Crystal  Symmetry  System  Method  Remark  Result
rhombohedral SrPdF6 (11-20) surface  R-3m  7.3 Å thin film  TASK  -  EA 6.21 eV
trigonal Nb2W4Mo3 (10-10) surface  P-3m1  7.8 Å thin film  PET-OMAD-S (machine-learned potential)  -  surface energy σ 3.29 J m⁻²
tetragonal LaTeSe2O (100) surface  P4/nmm  8.2 Å thin film  PBEsol  -  density of states within about 0.2 eV of the Fermi energy 0.310 states/eV per atom
monoclinic Al6N2P3As  Cm  -  PBEsol  doubtful: the gap is so narrow that the bands may be inverted  CBM effective mass 0.16 m_0
hexagonal Sc5Si3  P63/mcm  Ca atom occupying a Sc lattice site (Ca_{Sc}) (8-fold site), 1/30 substitution  PBEsol  -  density of states within about 0.4 eV of the Fermi energy 0.680 states/eV per atom
hexagonal ScRuGa  P-62m  neutral Ga vacancy (V_{Ga}) (next to 3 Ru and 6 Sc), relative to the pure elements, supercell of 27 atoms  PET-OMAD-S (machine-learned potential)  -  ΔEf 2.20 eV
cubic TiRhCu4  F-43m  Nb atom occupying a Ti lattice site (Nb_{Ti}), 1/4 substitution  optB88-vdW  -  density of states within about 0.4 eV of the Fermi energy 0.572 states/eV per atom
monoclinic Co2NiAgAl4  C2/m  -  PBEsol  -  density of states within about 0.4 eV of the Fermi energy 0.481 states/eV per atom
orthorhombic Sr2Au4AgZn3  C222  Ni atom occupying a Zn lattice site (Ni_{Zn}) (5-fold site), 1/9 substitution  PBEsol  -  substitution energy 0.71 eV
rhombohedral Y2Pd6B  R-3m  -  PET-OMat-S (machine-learned potential)  doubtful  volume 16.5 Å³/atom
tetragonal HfTiAuCu (110) surface  P4mm  11.6 Å thin film  HISS  -  work function 4.58 eV
Sr3Pd2Sn3  C2/m  (010) surface, 7.0 Å film  HSE06  -  work function 3.57 eV
monoclinic BiAl3O6  C2  -  PBEsol  -  volume 13.8 Å³/atom
C11b Cr2Al  I4/mmm  Be substituting for Al, 1 in 9  PBEsol  -  density of states within about 0.4 eV of the Fermi energy 0.778 states/eV per atom
monoclinic Sn2SSeTe2  C2/m  neutral S antisite on the Sn site (S_{Sn}) (next to 2 Se and 4 Te), 36 atoms per supercell  PBEsol  -  density of states within about 0.4 eV of the Fermi energy 0.320 states/eV per atom
tetragonal HfTiRh6  P4/mmm  neutral Rh antisite on the Ti site (Rh_{Ti}), 32 atoms per supercell  HSE06  -  density of states within about 0.4 eV of the Fermi energy 0.589 states/eV per atom
Zr3Ti2Zn  P4/mmm  -  r2SCAN  -  volume 19.8 Å³/atom
triclinic Sc5TeSe5  P-1  neutral Sc antisite on the Se site (Sc_{Se}) (site 1 of 3), 33 atoms per supercell  HSE06  -  density of states within about 0.4 eV of the Fermi energy 0.452 states/eV per atom
monoclinic AlGa5P2As4  C2/m  -  SevenNet-l3i5 (machine-learned potential)  -  Debye temperature ΘD from the average sound velocity 272.7 K
rhombohedral Sc3Pd4Ag  R-3m  Cu atom occupying a Pd lattice site (Cu_{Pd}) (next to 3 Ag, 6 Pd and 5 Sc), 1/16 substitution  r2SCAN  -  lattice constant a 4.605 Å; unit-cell parameter c 22.43 Å; average distance from the dopant site to its 14 nearest neighbors 2.996 Å; volume change per atom -0.418 %
TiSe2  P63/mmc  sheet, 3 layers  HSE12s  -  work function 5.41 eV
monoclinic HgIn2PbCl4  C2/m  -  PET-OMat-S (machine-learned potential)  -  bulk elastic modulus 11 GPa
tetragonal In12GaSn3  P4/mmm  neutral Sn vacancy (V_{Sn}) (site 2 of 2), 32 atoms per supercell  PBEsol  -  density of states within about 0.4 eV of the Fermi energy 0.489 states/eV per atom
tetragonal ZrPdIn5  P4/mmm  neutral Zr antisite on the Pd site (Zr_{Pd}), 28 atoms per supercell  HSE06  -  density of states within about 0.4 eV of the Fermi energy 0.397 states/eV per atom
HfPdCuIn  F-43m  -  r2SCAN  -  density of states within about 0.4 eV of the Fermi energy 0.376 states/eV per atom
tetragonal Y2BiO2  I4/mmm  Cd atom occupying an Y lattice site (Cd_{Y}), 25% Cd-doped  r²SCAN+SOC  -  density of states within about 0.4 eV of the Fermi energy 0.237 states/eV per atom
tetragonal Mg3La4Y (110) surface  P4/mmm  10.9 Å thin film  r2SCAN  -  calculated energy gap 0.00 eV
orthorhombic MoBiO4  Pnc2  neutral Bi antisite on the Mo site (Bi_{Mo}), 24 atoms per supercell  LDA  -  density of states within about 0.4 eV of the Fermi energy 0.232 states/eV per atom; net spin magnetic moment per cell 0.000 μB; largest single-site spin moment (m_max) 0.000 μB
monoclinic W2GeSi3  P21/m  Al atom occupying a Ge lattice site (Al_{Ge}), 1/4 substitution  r2SCAN  -  lattice constant a 4.573 Å; length of lattice vector b 4.572 Å; unit-cell parameter c 7.924 Å; average distance from the dopant site to its 10 nearest neighbors 2.647 Å; volume change per atom -0.078 %
tetragonal Cr2Co  I4/mmm  neutral Cr vacancy (V_{Cr}), supercell of 27 atoms, under cobalt-rich conditions  r2SCAN  -  ΔEf 3.00 eV
Zr4CN3  P-1  -  r²SCAN+D3(BJ)-ATM  -  density of states within about 0.4 eV of the Fermi energy 0.283 states/eV per atom
monoclinic Cd6ZnSe3Te4  Cm  Sb atom occupying a Te lattice site (Sb_{Te}) (site 3 of 4), 25% Sb-doped  HSE06  -  calculated energy gap between occupied and unoccupied states 0.000 eV